Computed values

WSi2 (I4/mmm, no. 139), tantalum substituting for silicon (TaSi) / RPBE on r²SCAN geometries (remark: not checked against measurements; may not be converged with the cell's size) / solution energy of Ta relative to bulk Ta and bulk Si: 2.46 eV